First-principles data

substitutional fluorine impurity (F_O) in amorphous InGaZnO4 prepared by melt quenching at 3 K/ps, charge -1, as a fluoride ion, with two electrons trapped near it, with F bonded to Zn at 2.10 Å, In at 2.13 Å, In at 2.53 Å / DFT-r2SCAN (remark: a learned potential made the glass) / maximum harmonic wavenumber ν̃_max of the defect atoms, host held fixed: 379 cm⁻¹ / net charge on that F (Bader partitioning): -0.80 e